Simulation summary

Calculations on a Br atom (no bond to the surface; accepting 5 H bonds from O) of reacted HBr (split into Br (with no bond to the surface) and H (on O)) on amorphous HfO₂ with 6.7 OH groups/nm² (coverage 0.84 × 10¹⁴ cm⁻²) with PBEsol ΔSCF on r2SCAN+rVV10 geometries (remark: not checked against measurements; one small patch, and a learned potential made the glass; other products may be lower) yield a Br 3d5/2 binding energy shift relative to Br bonded to H in gas-phase HBr of -4.63 eV.
Calculations on gallium substituting for silicon (Ga_Si) in alpha-quartz SiO₂ [P3₂21] (charge 0, spin 1/2, about C1 symmetry, nucleus: Si with 4 O at 1.60 to 1.63 Å, 3.53 Å from the atom with the most spin) with r2SCAN on HSE06 geometries (remark: HSE06, which gave the structure, may spread the hole too far) yield an integrated spin magnetization in the atom's Voronoi volume of -0.001 electrons.
Calculations on w-Al₀.₈₃Sc₀.₁₇N:Ga with Ga at 33.3% of cation sites (zero pressure, one Al₂₄Ga₁₆Sc₈N₄₈ SQS, single-domain state) with r2SCAN+rVV10 (remark: not checked against measurements) yield an elastic stiffness C11 of 338 GPa, an elastic stiffness C12 of 143 GPa, an elastic stiffness C13 of 120 GPa, an elastic stiffness C33 of 306 GPa and an elastic stiffness C44 of 98 GPa.
With optB88-vdW//rev-vdW-DF2, we obtain for the reaction cyclo[CH2CH2CH2CH2CH2]* → cyclo[CH2CH2CH2CH2CH]* + H* on Si-terminated PtSi(011) (axes b < a < c) (remark: not checked against measurements) a Δ_rE for separately adsorbed species of -1.04 eV.
Calculations on nickel substituting for carbon (Ni_C) in 4H-SiC [P6₃mc] (4H, [Ni_C(k)] = 1×10²⁰ cm⁻³, q = +2, Ni atom relaxed off-site, akin to an interstitial–vacancy complex, electron–phonon scattering not included, T = 300 K, BTE-RTA) with r2SCAN + T-matrix and Boltzmann transport (remark: this method missed its lab check on dopants that give free carriers; the defect's scattering is probably a little low) yield a phonon frequency at 50% cumulative lattice thermal conductivity of 2.1 THz and a phonon MFP Λ at κ_cum/κ_L = 50% of 1300 nm.
Calculations on a B atom (bonded to 3 C, and to O of the surface) of intact adsorbed BMe3 on amorphous Al₂O₃ with 7.2 OH groups/nm² (coverage 0.90 × 10¹⁴ cm⁻²) with r2SCAN on r2SCAN+rVV10 geometries (remark: one small patch, and a learned potential made the glass; the surface is metastable, as it has a lower form) yield a net Bader charge of the boron atom in the ground state of 2.03 e, a final-state Bader charge of B, including the core-hole charge of 0.42 e and a change in adsorbate Bader electron population from the ground state to the core-hole state (overestimates electron transfer) of 0.32.
Calculations on an O dangling bond (backed by two Hf) with Cl in place of the O near the interface of amorphous HfO2 on monolayer WSe2 (d_int = 1.1 Å (in a-HfO₂, from interface #1)) with HSE06+D3(BJ) (remark: one site in one model; shallow levels aren't counted) yield a stable charge state across the band gap of monolayer WSe₂ of 0.00 e.
With ωB97M-V/SMD//B3LYP-D4, we obtain for the first transition state in the aqueous cleavage of the Si-O bond of Si(SiH3)3-OH (a cluster model of silicon) by HF (3 further explicit waters, etchant at 1 mol/L, associative path; at this point: Si-F forms and 2 H transfers) a Wiberg index of the scissile Si–O bond to the leaving group of 0.68, a net atomic charge of the silicon centre from intrinsic atomic orbitals of 0.63 e, a leaving O atom charge (IAO) of -0.86 e and a Wiberg index of the developing Si···F bond of 0.20.
With r2SCAN-D4//ωB97X-D3(BJ), we obtain for dissociative electron attachment to gas-phase WCl(NH₂) producing WCl⁻ and NH₂ (remark: not checked against measurements; a ground state's spin is unsure) a thermochemical threshold E_th(0 K) of 2.80 eV.
With ωB97M(2)//PBE0-D3(BJ), we obtain for the gas-phase reaction CrCp(CO)2(NO) → CrCp(CO)2 + NO (remark: not checked against measurements; far from the other functionals) a bond dissociation enthalpy at 298 K of 409.0 kJ mol⁻¹.
With B2GP-PLYP-D3(BJ)//ωB97X-D3(BJ), we obtain for the gas-phase ion-pair formation e⁻ + PH2(OSiMe3) → PH2⁻ + OSiMe3⁺ (rearranged) + e⁻ (remark: not checked against measurements) a thermochemical threshold E_th(0 K) of 8.76 eV.
Calculations on the intermediate in the aqueous cleavage of the Si-Si bond of Si(SiH3)2(OH)-SiH3 (a cluster model of silicon) by HF with HCl (3 further explicit waters, etchant at 1 mol/L, its parts already together, associative path; at this point: adduct) with ωB97M-V/SMD//B3LYP-D4 yield a Wiberg bond index (WBI) for the Si-Si bond to the departing group of 0.83, a net atomic charge of the silicon centre from intrinsic atomic orbitals of 0.71 e, a leaving Si atom charge (IAO) of 0.18 e and a Wiberg bond index of the newly formed Si–F bond of 0.33.
With RPBE ΔSCF on r2SCAN+rVV10 geometries, we obtain for a C atom (bonded to H and 2 C, and to Ru of the surface; C-C 1.42 to 1.46 Å, C-surface Ru 2.36 Å) of intact adsorbed thiophene on Ru(0001), with a quarter layer of O in hcp hollows (2×2) (coverage 0.99 per nm²) (remark: not checked against measurements; partly dissociated, with a bond stretched by over 18%; a bond of the surface opens) a core-level C 1s binding-energy shift (relative to C bonded to H and 2 C in gaseous thiophene, after adding the adsorbate-free surface's work function) of -0.89 eV.
Calculations on vacancy-assisted copper migration in tungsten silicide (WSi₂) [I4/mmm] (substitutional on the Si site, paired with a Si vacancy, chemical potentials limited by the elemental phases or spontaneous vacancy formation, competing compounds neglected) with optB86b-vdW on r2SCAN geometries (remark: the same calculation in r2SCAN missed its lab check; may not be converged with the cell's size; diffusion in real samples may be far faster) yield an activation energy of diffusion with equilibrium vacancies, W-rich of 2.52 eV and an activation energy of diffusion with equilibrium vacancies, Si-rich of 2.98 eV.
Calculations on the gas-phase dissociative electron attachment e⁻ + SiCl2(SMe2) → SiCl(SMe2)⁻ + Cl with r2SCAN-D4//ωB97X-D3(BJ) (remark: not checked against measurements; a ground state's spin is unsure) yield a thermochemical threshold E_th(0 K) of 3.51 eV.
Calculations on an In atom (bonded to 5 O and 1 H; to 5 O without the defect; 1.87 Å from the defect) at interstitial H (charge -1; as H on metal; nearest metals In at 1.8 Å, In at 1.9 Å, Zn at 2.2 Å, Zn at 2.9 Å and Zn at 3.2 Å) in amorphous indium gallium zinc oxide with an atomic ratio of In:Ga:Zn = 1:1:2 with r2SCAN (remark: such values missed their lab check, which had only other elements; a learned potential made the glass; usually not the lowest form at this charge; includes a lasting rearrangement of the glass) yield a ¹¹⁵In quadrupolar coupling constant C_Q of -123 MHz and an electric-field-gradient (EFG) asymmetry η of 0.86.
Calculations on normal Zn-O bond near the interface of a-HfO₂ on a-In₃GaZn₂O₈ (0.9 Å into the amorphous HfO2 from interface 1, total charge 0, reaction: among the atoms of Zn-O + HF, a step that breaks O-H and Hf-O and forms Zn-O, O-Hf and O-H) with HSE06 (remark: one path at one site in one model; not checked against measurements) yield an E_IS relative to neutral site + HF(g) of -0.62 eV and a relative energy of the final state (zero: separated neutral site and HF gas molecule) of -1.20 eV.
With r2SCAN, we obtain for a Zn atom (bonded to 4 O; 3.43 Å from the defect) at interstitial H (charge -1; as H on metal; nearest metals Zn at 1.8 Å, In at 1.8 Å, Ga at 2.6 Å, Zn at 2.9 Å and Zn at 3.0 Å) in amorphous In-Ga-Zn oxide (In:Ga:Zn = 1:3:2) (remark: not checked against measurements; a learned potential made the glass; usually not the lowest form at this charge; without the cell's charged background, about 0.2 eV higher per unit of positive charge; with the core hole its sign may differ) a Zn 1s XPS binding energy shift (initial-state approximation) referenced to the mean of all Zn sites in the defect-free film of -0.23 eV and a Zn 1s binding energy shift in the initial-state approximation, relative to the same atom without the defect of -0.04 eV.
With ωB97M-V//ωB97X-D3(BJ), we obtain for e + SiFBr → Br + SiF+ + 2e (dissociative ionization, gas phase) (remark: not checked against measurements) a thermochemical threshold E_th(0 K) of 11.09 eV.
With DD-PBE0 on r2SCAN geometries, we obtain for an extra Al atom in amorphous Al2SiO5 (charge 0, mean over cells) (remark: not checked against measurements; a learned potential made the glass; a lower path may be missing) an energy barrier to migrate 10 Å from the most stable site of 3.04 eV.
Calculations on the H⁻ + Ir(PF₃)⁺ ion-pair channel of gas-phase IrH(PF₃) under electron impact with PBE0-D3(BJ)//ωB97X-D3(BJ) (remark: not checked against measurements; includes a large, rough spin-orbit shift) yield a thermochemical threshold E_th(0 K) of 10.34 eV.
With ωB97M-V//ωB97X-D3(BJ), we obtain for the gas-phase dissociative electron attachment e⁻ + MeOH → CH3 + OH⁻ (parent molecule: methanol) (remark: not checked against measurements) a thermochemical threshold E_th(0 K) of 2.19 eV.
With r2SCAN, we obtain for Te-doped polar orthorhombic Hf₀.₅Zr₀.₅O₂ (Pca2₁) with Te on 12.5% of cation sites (no applied stress, one quasirandom Hf₁₄Zr₁₄Te₄O₆₄ supercell, single-domain homogeneous reversal, Pbcm-mediated, O crossing from one side of the cation planes to the other) (remark: not checked against measurements) a polarization reversal barrier of 173.4 meV per formula unit, an energy offset of the reversed-polarization state from the starting state, without dopant migration of -0.6 meV per formula unit and a spontaneous polarization P_s (half the switched charge along c) of 76.1 μC/cm2.
With r2SCAN, we obtain for ZrO₂:Y (6.25 cat%) in the monoclinic P21/c phase with compensating V_O on 1.56% of sites (film constrained in plane to the (001) net of the polar phase, biaxially strained by 0%, own lowest-energy orientation, alloy modeled by one Zr₃₀Y₂O₆₃ SQS) (remark: not checked against measurements) a ΔE vs. polar Pca21 film of -32.5 meV per formula unit.